First-principles data

Within HSE, the oxygen vacancy with an added hydrogen atom near the interface of Al2O3 deposited on In0.5Ga0.5As(110) (0.3 Å into the amorphous Al2O3 from interface 1, the upper (110) face of In0.5Ga0.5As against Al2O3) (remark: one site in one model; shallow levels aren't counted; the passivant doesn't stay bonded at the defect; includes a wider rearrangement of the stack; its depth differs with its charge) is found to have a defect charge q stable over the whole In0.5Ga0.5As bandgap of 1 e.